Simulation summary

r2SCAN run on Fe3B4 (Immm), Ga substituting for B (9-fold site), 1 in 20 finished: density of states within about 0.4 eV of the Fermi level = 0.439 states/eV per atom, spin polarisation near the Fermi level = -31.80 %, net spin moment of the cell = 27.42 μB, largest spin moment on one atom = 2.226 μB
LDA run on CoS2Te (R-3m, rhombohedral) finished: density of states within about 0.4 eV of the Fermi level = 0.521 states/eV per atom
rev-vdW-DF2 run on AlIrV6 (Pm-3, cubic), neutral Ir_Al center, supercell of 32 atoms finished: density of states within about 0.4 eV of the Fermi level = 0.959 states/eV per atom
TM run on S2Ta (R-3m, rhombohedral), Mg_Ta center, 1 out of 8 (remark: doubtful) finished: density of states within about 0.4 eV of the Fermi level = 0.364 states/eV per atom
PBEsol run on AlCoIrTa (P4mm, tetragonal) finished: density of states within about 0.4 eV of the Fermi level = 0.632 states/eV per atom
r2SCAN run on Hf2NiSi2 (C2/m, monoclinic) (remark: doubtful: the average over energy may be far from the value at the Fermi level itself, and can even change the other way) finished: density of states within about 0.4 eV of the Fermi level = 0.462 states/eV per atom
HSE06 run on SrAuSi (P-6m2) (remark: doubtful) finished: density of states within about 0.4 eV of the Fermi level = 0.426 states/eV per atom
rVV10 run on Nb10SeO3 (Amm2) (remark: doubtful) finished: density of states within about 0.4 eV of the Fermi level = 0.758 states/eV per atom